formula, space group, case, functional, ρλ along the c-axis [10⁻¹⁶ Ω m²]
MgSc3Ru2, P4/mmm, -, r2SCAN meta-GGA, 11.46
Nb2TiMo2, I4/mmm, -, r2SCAN meta-GGA, 9.894
Zr3Au2Cd, P4/mmm, at the lattice parameters of Zr3Au2In, DFT (PBEsol), 11.27
YAu3B2, P6/mmm, at the lattice parameters of YIr3B2, r2SCAN meta-GGA, 7.219
ZrWGeSi3, P4mm, -, r2SCAN meta-GGA, 31.25
La2RuAgC, P4/mmm, -, r2SCAN meta-GGA, 11.15
MoPtNi2, I4/mmm, -, r2SCAN meta-GGA, 25.51
KAu2P2, I4/mmm, at the lattice parameters of KRh2P2, r2SCAN meta-GGA, 22.22
Ti2Ru, P4/mmm, -, r2SCAN meta-GGA, 16.62
VPd, P4/nmm, at the lattice parameters of TaPd, DFT (PBEsol), 21.05
Co2AlGa2, P-3m1, -, r2SCAN meta-GGA, 9.353
Ag2Si, R-3m, at the lattice parameters of Li2Si, DFT (PBEsol), 21.74
Ir2B, P63/mmc, -, r2SCAN meta-GGA, 8.361
NiAl (nickel monoaluminide), P3m1, -, r2SCAN meta-GGA, 15.74
Ga3N2As, I-4m2, -, DFT (PBEsol), 175.2
SrGe2, I41/amd, -, r2SCAN meta-GGA, 36.59
YRuIrSi2, I-4m2, -, r2SCAN meta-GGA, 9.544
Y3Rh2Ag, P4/mmm, -, r2SCAN meta-GGA, 15.61
BaAg2PtSi, I4mm, -, r2SCAN meta-GGA, 20.08
LuPt3B, P4mm, -, r2SCAN meta-GGA, 18.60
La2Sn2Te, R-3m, -, r2SCAN meta-GGA, 104.1
CaPd2Ge2, I4/mmm, -, DFT (PBEsol), 11.75
CaNiRuGe2, I-4m2, -, r2SCAN meta-GGA, 14.79
CaSr4, R-3m, at the lattice parameters of BaSr4, r2SCAN meta-GGA, 17.77